{"formula": "K₂Cr₂O₇", "sg": "C2/c", "case": "neutral missing O atom (v_{O}) (site 4 of 4), 44-atom cell", "xc": "HSE06", "mean outward shift of the defect site's first shell of neighbours [Å]": 0.283, "largest shift of a host atom [Å]": 0.334}
{"formula": "In3Al4As5Sb2", "sg": "Cm", "case": "neutral Al-on-Sb antisite (next to 3 Al and 1 In), 42-atom cell", "xc": "r2SCAN", "mean outward shift of the defect site's first shell of neighbours [Å]": -0.080, "largest shift of a host atom [Å]": 0.105}
{"formula": "Sn₂GeSi₁₁", "sg": "Cm", "case": "neutral missing Si atom (v_{Si}) (site 3 of 11), 42-atom cell", "xc": "PBEsol", "mean outward shift of the defect site's first shell of neighbours [Å]": -0.476, "largest shift of a host atom [Å]": 2.010}
{"formula": "GdCo₂Si₂", "sg": "I4/mmm", "case": "neutral missing Si atom (v_{Si}), 40-atom cell", "xc": "PBEsol", "mean outward shift of the defect site's first shell of neighbours [Å]": -0.024, "largest shift of a host atom [Å]": 0.071}
{"formula": "AuAg₁₂Sn₃", "sg": "Amm2", "case": "neutral Sn antisite on the Ag site (Sn_{Ag}) (site 1 of 7), 32-atom cell", "xc": "r2SCAN", "mean outward shift of the defect site's first shell of neighbours [Å]": 0.056, "largest shift of a host atom [Å]": 0.092}
{"formula": "Pd₅Te", "sg": "Cmmm", "case": "neutral missing Pd atom (v_{Pd}) (site 1 of 3), 36-atom cell", "xc": "r2SCAN", "mean outward shift of the defect site's first shell of neighbours [Å]": -0.068, "largest shift of a host atom [Å]": 0.160}
{"formula": "ScIn₄N₅", "sg": "Cm", "case": "neutral missing In atom (v_{In}) (site 4 of 4), 30-atom cell", "xc": "r2SCAN", "mean outward shift of the defect site's first shell of neighbours [Å]": 0.244, "largest shift of a host atom [Å]": 0.297}
{"formula": "HfZr₁₂Zn₃", "sg": "P4/mmm", "case": "neutral Zr antisite on the Zn site (Zr_{Zn}) (site 1 of 2), 32-atom cell", "xc": "r2SCAN", "remark": "doubtful: the cell, or its vacuum, may be too small for this result", "mean outward shift of the defect site's first shell of neighbours [Å]": 0.042}
{"formula": "Ti₂Se₃", "sg": "P2₁/m", "case": "neutral missing Ti atom (v_{Ti}) (site 2 of 2), 30-atom cell", "xc": "r2SCAN", "mean outward shift of the defect site's first shell of neighbours [Å]": -0.009, "largest shift of a host atom [Å]": 0.093}
{"formula": "TlInTiF₆", "sg": "Cm", "case": "neutral missing F atom (v_{F}) (site 3 of 4), 36-atom cell", "xc": "r2SCAN", "mean outward shift of the defect site's first shell of neighbours [Å]": 0.183, "largest shift of a host atom [Å]": 2.122}
{"formula": "FeRh₄AuGa₂", "sg": "P4/mmm", "case": "neutral Fe antisite on the Au site (Fe_{Au}), 32-atom cell", "xc": "PBEsol", "mean outward shift of the defect site's first shell of neighbours [Å]": -0.050, "largest shift of a host atom [Å]": 0.082}
{"formula": "Y₅Ir₂Sb", "sg": "Fmmm", "case": "neutral missing Y atom (v_{Y}) (3-fold site), 32-atom cell", "xc": "r2SCAN", "mean outward shift of the defect site's first shell of neighbours [Å]": 0.116, "largest shift of a host atom [Å]": 0.464}
{"formula": "WMo₃N₂", "sg": "P4̄m2", "case": "neutral missing W atom (v_{W}), 24-atom cell", "xc": "r2SCAN", "mean outward shift of the defect site's first shell of neighbours [Å]": 0.008, "largest shift of a host atom [Å]": 0.144}
{"formula": "MoCo₂Al", "sg": "P4/mmm", "case": "neutral missing Al atom (v_{Al}), 32-atom cell", "xc": "r2SCAN", "mean outward shift of the defect site's first shell of neighbours [Å]": -0.022, "largest shift of a host atom [Å]": 0.070}
{"formula": "Sc2Pt2In", "sg": "P4/mbm", "case": "neutral Pt vacancy, 30-atom cell", "xc": "r2SCAN", "mean outward shift of the defect site's first shell of neighbours [Å]": -0.013, "largest shift of a host atom [Å]": 0.149}
{"formula": "Ni₃Fe", "sg": "Cm", "case": "neutral missing Ni atom (v_{Ni}) (site 2 of 4), 32-atom cell", "xc": "r2SCAN", "mean outward shift of the defect site's first shell of neighbours [Å]": -0.023, "largest shift of a host atom [Å]": 0.080}
{"formula": "In3Ga3PSb5", "sg": "Cm", "case": "neutral P-on-Sb antisite (site 4 of 5), 36-atom cell", "xc": "r2SCAN", "mean outward shift of the defect site's first shell of neighbours [Å]": -0.203, "largest shift of a host atom [Å]": 0.225}
{"formula": "Sr₂Ru₃O₈", "sg": "C2/m", "case": "neutral missing Ru atom (v_{Ru}) (site 1 of 2), 26-atom cell", "xc": "r2SCAN", "mean outward shift of the defect site's first shell of neighbours [Å]": 0.281, "largest shift of a host atom [Å]": 0.507}
{"formula": "HfCu₂Al", "sg": "P6₃/mmc", "case": "neutral missing Cu atom (v_{Cu}), 32-atom cell", "xc": "r2SCAN", "mean outward shift of the defect site's first shell of neighbours [Å]": -0.040, "largest shift of a host atom [Å]": 0.188}
{"formula": "InAlAsSb", "sg": "P3m1", "case": "neutral In antisite on the As site (In_{As}) (next to 1 Al and 3 In), 32-atom cell", "xc": "r2SCAN", "mean outward shift of the defect site's first shell of neighbours [Å]": 0.107, "largest shift of a host atom [Å]": 0.208}
{"formula": "Ir₆Zn₅Ge", "sg": "Cmmm", "case": "neutral missing Zn atom (v_{Zn}) (site 3 of 3), 36-atom cell", "xc": "r2SCAN", "mean outward shift of the defect site's first shell of neighbours [Å]": -0.038, "largest shift of a host atom [Å]": 0.088}
{"formula": "BaGaGeH", "sg": "P3m1", "case": "neutral missing H atom (v_{H}), 36-atom cell", "xc": "r2SCAN", "mean outward shift of the defect site's first shell of neighbours [Å]": -0.044, "largest shift of a host atom [Å]": 0.044}
{"formula": "TiPd₅Si", "sg": "P4/mmm", "case": "neutral Pd antisite on the Ti site (Pd_{Ti}), 28-atom cell", "xc": "r2SCAN", "mean outward shift of the defect site's first shell of neighbours [Å]": 0.027, "largest shift of a host atom [Å]": 0.053}
{"formula": "Mg₆CdZnO₈", "sg": "C2/m", "case": "neutral missing O atom (v_{O}) (site 3 of 4), 32-atom cell", "xc": "HSE06", "mean outward shift of the defect site's first shell of neighbours [Å]": -0.029, "largest shift of a host atom [Å]": 0.283}
{"formula": "Y₂Ir₃Zn", "sg": "R3̄m", "case": "neutral Ir antisite on the Y site (Ir_{Y}), 24-atom cell", "xc": "r2SCAN", "mean outward shift of the defect site's first shell of neighbours [Å]": -0.060, "largest shift of a host atom [Å]": 0.352}
{"formula": "Ti₂CoCu₃Al₂", "sg": "Pm", "case": "neutral missing Ti atom (v_{Ti}) (next to 4 Al, 6 Cu and 4 Ti), 32-atom cell", "xc": "r2SCAN", "mean outward shift of the defect site's first shell of neighbours [Å]": -0.056, "largest shift of a host atom [Å]": 0.316}
{"formula": "ScIn₃S₆", "sg": "P2₁/m", "case": "neutral missing In atom (v_{In}) (site 2 of 3), 40-atom cell", "xc": "PBEsol", "mean outward shift of the defect site's first shell of neighbours [Å]": 0.065, "largest shift of a host atom [Å]": 0.510}
{"formula": "Ti₇Al₆", "sg": "R3̄m", "case": "neutral missing Al atom (v_{Al}), 52-atom cell", "xc": "r2SCAN", "mean outward shift of the defect site's first shell of neighbours [Å]": -0.112, "largest shift of a host atom [Å]": 1.480}
{"formula": "ZrRhPdAl", "sg": "I4̄m2", "case": "neutral Zr antisite on the Rh site (Zr_{Rh}), 32-atom cell", "xc": "r2SCAN", "mean outward shift of the defect site's first shell of neighbours [Å]": 0.062, "largest shift of a host atom [Å]": 0.112}
{"formula": "WSe2", "sg": "P-6m2", "case": "neutral W vacancy (site 2 of 3), 36-atom cell", "xc": "r2SCAN+rVV10", "mean outward shift of the defect site's first shell of neighbours [Å]": 0.005, "largest shift of a host atom [Å]": 0.057}
{"formula": "MgTe", "sg": "R-3m", "case": "neutral Te vacancy, 28-atom cell", "xc": "r2SCAN+D3(BJ)", "mean outward shift of the defect site's first shell of neighbours [Å]": -0.234, "largest shift of a host atom [Å]": 0.369}
{"formula": "Ti₆Ta₂Mo", "sg": "P3̄", "case": "neutral Ti antisite on the Ta site (Ti_{Ta}), 27-atom cell", "xc": "r2SCAN", "mean outward shift of the defect site's first shell of neighbours [Å]": -0.013, "largest shift of a host atom [Å]": 0.026}